Calculated properties

Q: What does LDA (rigid bands) give for H|Si1Ge1|H at −1% strain with 6×10¹² holes per cm²?
A: The bandgap Stark shift is -56 meV, the V_gate is -0.572 V and the capacitive effective thickness is 1.77 nm.